DFT results

According to r2SCAN, CrCsTe₂ in R3m (ε_biax = -1% in the (0001) plane) has an electron effective mass of 0.36 m₀.